{"formula": "cubic ordered ZnTe0.25S0.75", "sg": "#215", "xc": "r2SCAN+rVV10", "mixing energy relative to ZnS and ZnTe in the F-43m structure [meV atom⁻¹]": 54.55}